- Heusler ScPd<sub>2</sub>Ga: HSE06 calculated band-gap energy 0.0 eV